Pd$_{4}$Cu$_{2}$B (palladium copper boride) (C2/m, no. 12) by r²SCAN -> bare intraband plasma frequency ħω_p 5.82 eV, minimum Drude plasma frequency over polarization directions 5.63 eV, −ε$_{1}$/ε$_{2}$ at 633 nm 0.57, α$_{s}$ (opaque sample) 34 %, T$_{vis}$ of a 10 nm film 32 %, hyperbolic bandwidth 0.00 eV